[HSE06] Ba2Ag3GaAl4 in P-4m2: density of states within about 0.4 eV of the Fermi energy = 0.484 states/eV per atom, G_H = 23.58 GPa, isotropic Young's modulus in the Voigt–Reuss–Hill (VRH) scheme = 61.53 GPa, single-crystal elastic constant C11 = 93.87 GPa, single-crystal elastic constant C12 = 22.70 GPa, single-crystal elastic constant C13 = 42.97 GPa